Calculated properties

fluorite calcium fluoride, Mg interstitial migration, path: the lowest for long-range travel, charge +2 / r²SCAN (remark: a rival form or path lies close; not checked against measurements) / migration barrier at a hydrostatic volume change of -1.5% 2.258 eV / migration barrier at a hydrostatic volume change of +1.5% 2.042 eV / migration barrier at -2% biaxial strain in the (001) plane in the most favourable orientation 2.269 eV / migration barrier at +2% biaxial strain in the (001) plane in the most favourable orientation 1.865 eV / migration barrier at -1% strain under uniaxial stress along [110] in the most favourable orientation 2.122 eV / migration barrier at +1% strain under uniaxial stress along [110] in the most favourable orientation 2.085 eV
cubic scandium oxide [Ia-3, #206], In interstitial migration, path: the lowest for long-range travel, charge +1 / r²SCAN (remark: a rival form or path lies close; not checked against measurements) / migration barrier at a hydrostatic volume change of -1.5% 1.615 eV / migration barrier at a hydrostatic volume change of +1.5% 1.298 eV / migration barrier at -2% biaxial strain in the (001) plane in the most favourable orientation 1.715 eV / migration barrier at +2% biaxial strain in the (001) plane in the most favourable orientation 1.201 eV / migration barrier at -1% strain under uniaxial stress along [110] in the most favourable orientation 1.474 eV / migration barrier at +1% strain under uniaxial stress along [110] in the most favourable orientation 1.368 eV
zinc-blende boron arsenide, C interstitial migration, path: the lowest for long-range travel, charge -2 / r²SCAN (remark: a rival form or path lies close; an unconfirmed saddle; not checked against measurements) / migration barrier at a hydrostatic volume change of -1.5% 1.473 eV / migration barrier at a hydrostatic volume change of +1.5% 1.478 eV / migration barrier at -2% biaxial strain in the (001) plane in the most favourable orientation 1.833 eV / migration barrier at +2% biaxial strain in the (001) plane in the most favourable orientation 1.605 eV / migration barrier at -1% strain under uniaxial stress along [110] in the most favourable orientation 1.518 eV / migration barrier at +1% strain under uniaxial stress along [110] in the most favourable orientation 1.489 eV
hexagonal close-packed titanium, migration of the Pd_Ti–V_Ti pair, path: the lowest for long-range travel within one plane / GGA-PBEsol (remark: a rival form or path lies close; this method missed its lab check) / migration barrier at a hydrostatic volume change of -1.5% 0.778 eV / migration barrier at a hydrostatic volume change of +1.5% 0.752 eV / migration barrier at -2% biaxial strain in the (001) plane 0.777 eV / migration barrier at +2% biaxial strain in the (001) plane 0.715 eV / migration barrier at -1% strain under uniaxial stress along [100] in the most favourable orientation 0.738 eV / migration barrier at +1% strain under uniaxial stress along [100] in the most favourable orientation 0.769 eV
BN [F-43m], Pt migration by the interstitial mechanism, path: the lowest for long-range travel, charge 0 / r²SCAN (remark: not checked against measurements) / migration barrier at a hydrostatic volume change of -1.5% 4.303 eV / migration barrier at a hydrostatic volume change of +1.5% 4.384 eV / migration barrier at -2% biaxial strain in the (001) plane in the most favourable orientation 4.678 eV / migration barrier at +2% biaxial strain in the (001) plane in the most favourable orientation 4.580 eV / migration barrier at -1% strain under uniaxial stress along [110] in the most favourable orientation 4.451 eV / migration barrier at +1% strain under uniaxial stress along [110] in the most favourable orientation 4.454 eV